According to r2SCAN, Sc substituting for Zn in ZnAl2O4 spinel in Fd-3m (1 in 8) has a substitutional energy of -0.88 eV.

According to r2SCAN, the (100) tetragonal Au₇CuAl₂ surface in I4/mmm, no. 139 (t_film = 4.1 Å) has a mean distance to the closest neighbouring atom of 2.540 Å, a slab thickness between the outermost nuclei of 2.511 Å and a separation of the closest pair of atoms of 2.495 Å.

At the HSE06 level, Mg4Pt4ZnIn3 in P-43m shows an electronic density of states near the Fermi level (within about 0.4 eV) of 0.368 states/eV per atom and a highest zone-center phonon frequency of the computed cell of 250.9 cm-1.

According to HSE06, rocksalt titanium mononitride in Fm3̄m, no. 225 has an electronic density of states near the Fermi level (within about 0.4 eV) of 0.312 states/eV per atom.

According to PET-OMat-S (machine-learned potential), tetragonal Pt₃Pd₂ in I4/mmm, no. 139 has an atomic volume of 15.4 Å3/atom.

According to PBEsol, the (100) orthorhombic Au₅Ag₂Al surface in Pbam, no. 55 (t_film = 11.2 Å) has a work function φ of 4.76 eV.

At the HSE06 level, an O-for-N substitution (O_N) (next to 2 Al and 2 Ga) in orthorhombic InGaAl₂N₄ in Amm2, no. 38 (1 in every 32 substituted) shows a calculated maximum gap around the Fermi energy of 2.627 eV and a calculated HOMO-LUMO energy gap ΔEHL of 0.000 eV.

At the r2SCAN level, a Nb-for-Mo substitution (Nb_Mo) (next to 6 Ge and 4 Si) in monoclinic WMo₂Ge₃Si₃ in Cm, no. 8 (1 in every 6 substituted) (remark: doubtful: it includes the strain energy of another functional's geometry) shows a substitutional energy of -0.20 eV.

According to r2SCAN, a neutral Ca vacancy (V_Ca) in tetragonal Sr₂CaAg₂ in P4/mbm, no. 127 (30-atom cell, chemical potentials of the pure elements) has an E_f of 0.88 eV.

At the HSE06 level, the (100) orthorhombic Ga₂STe₂ surface in Imm2, no. 44 (t_film = 6.2 Å) shows a mean distance to the closest neighbouring atom of 2.345 Å, a slab thickness between the outermost nuclei of 5.817 Å and a separation of the closest pair of atoms of 2.210 Å.

According to rev-vdW-DF2, triclinic Hf₅ZrS₂Se₁₀ in P1, no. 1 has a formation energy from the elements of -1.41 eV/atom.

According to PBEsol, the (110) tetragonal Sc₃Ru₂Al surface in P4/mmm, no. 123 (t_film = 6.9 Å) has a work function φ of 4.19 eV.

At the vdW-DF-cx level, the (010) orthorhombic distrontium silicate surface in Fddd, no. 70 (t_film = 12.7 Å) shows a calculated Eg (direct) of 2.460 eV.

At the PBEsol level, Ba2Hf3O8 in C2/m shows a Voigt–Reuss–Hill shear modulus of 43.00 GPa, a VRH Young's modulus of 114.6 GPa, a Voigt-Reuss-Hill Poisson ratio ν_VRH of 0.333, a longitudinal sound velocity vl (polycrystalline) of 4.782 km s⁻¹, a S-wave velocity of the polycrystalline material of 2.396 km s⁻¹ and a θD from elastic constants of 317.6 K.

According to r2SCAN, the (110) tetragonal RbK₂H₂F surface in I4/mmm, no. 139 (t_film = 8.4 Å) has an E_vac − E_CBM of 0.35 eV.

According to PBEsol+SOC, the (112̄0) rhombohedral PdNiCu₂ surface in R3̄m, no. 166 (t_film = 3.9 Å) has a total magnetic moment per atom of 0.14 μB/atom.

At the HSE06 level, Zr substituting for Hf in Sr2HfSnO6 in P21/c (1 in 4) (remark: doubtful: it includes the strain energy of another functional's geometry) shows a substitutional energy of 0.40 eV.

At the r2SCAN level, a potassium atom occupying a rubidium lattice site in RbMo3S3 in No. 176 (1 of 4 replaced) shows a substitutional energy of 0.11 eV.

According to PBEsol+DMFT, orthorhombic Pd₈InGa₂ in Immm, no. 71 has a largest persistent d-electron local moment in the paramagnet of 0.019 μB, a max. d-shell μ_inst of 0.700 μB and a mass enhancement m*/m of 1.034.

At the HSE06 level, a neutral Zn-on-V antisite in V2Ir3Zn in P4/mmm (24-atom cell) shows an electronic density of states near the Fermi level (within about 0.4 eV) of 0.508 states/eV per atom.

At the PET-OMat-S (machine-learned potential) level, a Pd-for-Pt substitution (Pd_Pt) in L12-ordered CrPt₃ (1 in every 24 substituted) shows a substitutional energy of 0.17 eV.

At the PBEsol level, monoclinic KTlI₂ in C2/m, no. 12 (remark: doubtful: it relaxed to a cell whose proportions differ from the given one's by over 8%) shows a directionally averaged hole effective mass (harmonic mean) of 1.039 m_e, a Voigt–Reuss–Hill shear modulus of 6.34 GPa, a VRH Young's modulus of 16.66 GPa, a Voigt-Reuss-Hill Poisson ratio ν_VRH of 0.313, a longitudinal sound velocity vl (polycrystalline) of 2.181 km s⁻¹ and a S-wave velocity of the polycrystalline material of 1.139 km s⁻¹.

According to HSE06, the (112̄0) rhombohedral NaLuSe₂ surface in R3̄m, no. 166 (t_film = 6.0 Å) has a calculated band gap of 2.31 eV.

At the r2SCAN level, the neutral Te self-interstitial (Teᵢ) in monoclinic Cd₇ZnSe₅Te₃ in Pm, no. 6 (32-atom cell, chemical potentials of the pure elements) shows an E_f of 2.02 eV.

According to SOGGA, the (110) tetragonal HfAuIn surface in I4/mmm, no. 139 (t_film = 7.2 Å) has an electronic density of states near the Fermi level (within about 0.2 eV) of 0.566 states/eV per atom.

According to PET-MAD-S 1.6 (machine-learned potential), SrRuRhSi2 in I-4m2 has a bulk modulus B of 78 GPa.

According to HISS, cubic Ti₄Au₄Al₃Tl in P4̄3m, no. 215 has an atomic volume of 19.0 Å3/atom.

At the r2SCAN level, the (112̄0) rhombohedral MgLaPd₄In₂ surface in R3̄m, no. 166 (t_film = 9.1 Å) shows an electronic density of states near the Fermi level (within about 0.2 eV) of 0.510 states/eV per atom.

According to HISS, a sheet of AgNCO in P21/m (2 layers) has an ionisation energy of 8.70 eV.

According to PET-OMat-S (machine-learned potential), the (110) cubic VMnFeGa surface in F4̄3m, no. 216 (t_film = 8.0 Å) has a specific surface energy of 2.10 J m-2.

According to r2SCAN, trigonal GeSi₁₁ in P31m, no. 157 has a cell length a of 6.658 Å and a c-axis lattice parameter of 6.359 Å.

According to HSE06, a neutral Ge vacancy (V_Ge) (site 5 of 5) in trigonal Si₈Ge₅Sn₃ in P3m1, no. 156 (calculated in a cell of 64 atoms) (remark: doubtful: the moment doesn't fit the electron count, so bands are partly filled on this k-mesh) has a calculated HOMO-LUMO energy gap ΔEHL of 0.000 eV, a total magnetic moment per cell of 1.5 μB and a maximum spin magnetic moment on a single atom of 0.218 μB.